(101)-oriented alpha-cristobalite SiO2 with 4.9 Q3 Si-OH surface sites per nm², band of the O-H stretch of hydrogen-bonded OH bonded to Si (one mode per cell) at the reacting site after the step O-HfCl(OH)2* + H2O → O-Hf(OH)3* + HCl (earlier: HfCl4 binds at O-H and loses Cl as HCl, then H2O replaces the grafted group's Cl with OH, releasing HCl (twice)), 1.6 nm² cell | r2SCAN+rVV10 (remark: the product may have lower forms) | average length of the stretching bonds: 0.984 Å | Cartesian IFC between the bonded atoms in the bond direction: 39.0 eV/Å² | length of the H···O hydrogen bond: 1.77 Å
(0001) face of beta-Si3N4 carrying 6.0 NH2 sites and 6.0 NH sites per nm², band of the Si-N stretch of NH2 bonded to Si (mixed with the motion of the slab's own bonds; 4 modes per cell) at the reacting site before the step Ru(chd)(CO)3 → Ru(chd)(CO)2* + CO (chd = 1,3-cyclohexadiene), 1.5 nm² cell | rev-vdW-DF2 | average length of the stretching bonds: 1.741 Å
NH2/H-terminated Si(100)-(2×1) (one of each per dimer, all NH2 on the same side of the dimer row), band of the Si-N stretch of NH2 bonded to Si (2 modes per cell) at the reacting site after the step N-H* + SiMe3(NMe2) → N-SiMe3* + HNMe2, 1.2 nm² cell | DFT (PBEsol) (remark: the product may have lower forms) | average length of the stretching bonds: 1.762 Å